Compound	System	Functional	Remark	Shortest Mo-N distance from the solute [Å]	Shortest Mo-Si distance from the solute [Å]	Bader charge of the Mo solute [e]	Voronoi volume of the Mo solute [Å³]
Mo substituting for Co at the coincidence interface of Si-terminated CoSi2(111) with N-terminated WC-type TaN(0001)	most stable site, one solute atom per 0.86 nm², matched at 7:12 surface cells, rotated by 10.9°, TaN strained by -2.2% and -2.2%	r2SCAN	an idealized interface, with no sites tried inside the TaN; a lower structure may exist; the clean interface may be only metastable	2.07	2.45	0.82	11.5